Simulation summary

DFT-LDA run on LaTeSe2O in P4/nmm (remark: doubtful: it includes the strain energy of another functional's geometry) finished: ΔEf = -1.69 eV/atom
GGA-PBEsol run on V5TaSiC3 in P3m1 finished: atomic volume = 11.7 Å^3/atom
HSE06 hybrid DFT run on ordered ZrPtSn0.25Ge0.25Si0.5 in Pm, +1.2% axial strain in the [001] direction (remark: doubtful) finished: electron band mass = 0.91 mₑ
MVS run on BaNa2Se4Si in I-42m finished: harmonic average of the effective mass of holes over crystal directions = 1.093 mₑ